Task: estimate the r2SCAN with HSE06 band edges result for double perovskite Sr2InTaO6.
Answer: Fermi-level limit for hole doping measured upward from the top of the valence band 1.76 eV and n-type pinning energy below the conduction band minimum 1.56 eV

Q: What does r²SCAN give for the (100) surface plane of La3Au4Zn4 in Immm (La3Au4Zn4 termination above La3Au4Zn4)?
A: The vacuum work function is 3.54 eV.